{"formula": "amorphous SiO2 with 4.1 OH per nm²", "case": "H2 adsorbed on a full inhibitor layer of 1,2,4-triazole (bound by triazole + OH* → C2H2N3* + H2O; 3.4 per nm²), 1.45 nm² cell, gas at 10 Pa", "xc": "transition-state theory on rev-vdW-DF2//r²SCAN+rVV10", "remark": "r2SCAN+rVV10 missed its lab check on layers' densities and losses; one patch of a glass that a learned potential made; the slab has a lower form", "log₁₀ of the equilibrium fractional surface coverage of the undissociated molecule at 250 °C, reactions excluded": -7.7}